Calculated properties

[PET-OMat-S (machine-learned potential)] β-quartz silica: energy relative to the P3221 phase = 6.05 meV atom⁻¹